Calculated properties

r2SCAN run on Y₂NiRh₃ (R3̄m) finished: mean atomic volume = 16.9 A^3/atom
r2SCAN+U run on Cs₄TlNp₃O₁₂ (I4/mmm) finished: mean atomic volume = 18.1 A^3/atom
r2SCAN run on LaIr4In2Ge4 (I-42m) finished: mean atomic volume = 19.2 A^3/atom
r2SCAN run on Sr12Au6In (Im-3) finished: mean atomic volume = 36.3 A^3/atom
r2SCAN run on RbSr2PuO5 (Immm) finished: mean atomic volume = 17.8 A^3/atom
r2SCAN run on Sc4NiAu3 (P4/mmm) finished: mean atomic volume = 18.4 A^3/atom
r2SCAN run on ZrTaGa (Fmmm) finished: mean atomic volume = 18.3 A^3/atom
r2SCAN run on SrAg₂F₄ (Cmmm) finished: mean atomic volume = 15.0 A^3/atom
r2SCAN run on SrRuSi3 (I4mm) finished: mean atomic volume = 18.1 A^3/atom
r2SCAN run on ScO (R3̄m) finished: mean atomic volume = 14.2 A^3/atom
r2SCAN run on ScNiIr (Imma) finished: mean atomic volume = 14.9 A^3/atom
r2SCAN+rVV10 run on CaGeTe₂ (Pm) finished: mean atomic volume = 30.5 A^3/atom
r2SCAN+rVV10 run on K₂CaCu₂Br₆ (C2/m) finished: mean atomic volume = 30.4 A^3/atom
r2SCAN run on K3Ca2PtO6 (C2/m) finished: mean atomic volume = 14.7 A^3/atom
r2SCAN run on TiMn₅Al₄ (P4/mmm) finished: mean atomic volume = 14.1 A^3/atom
r2SCAN run on La₃Pd₂Pt (Cmmm) finished: mean atomic volume = 24.6 A^3/atom